Calculated properties

formula, space group, system, functional, remark, result, expt.
nickel oxide (NiO), Fm-3m, +1.2% biaxial strain in the (001) plane, WC, not the ground state; doubtful, density of states N(E) averaged over approximately E_F ± 0.2 eV 0.627 states/eV per atom; mean Fermi velocity ⟨v_F⟩ 3.179 10⁵ m/s; maximum spin magnetic moment on a single atom 1.357 μB, "unstrained NiO (Fm-3m): ordered moment = 2 μB (for Ni, bulk)"
VNb2GeSi5, I4mm, -, PET-OMat-S (machine-learned potential), -, Hill-averaged shear modulus G_H 98.91 GPa; E_VRH 243.8 GPa; second-order elastic constant C11 208.8 GPa; second-order elastic constant C12 144.7 GPa; second-order elastic constant C13 89.37 GPa; second-order elastic constant C33 305.6 GPa, -
AgCu2In, Pm, -, GGA-PBE, -, volume per atom 16.1 Å³/atom, -
zinc blende ZnS, F-43m, -, r²SCAN+D4, -, E − E(R3m) -1.12 meV per atom, -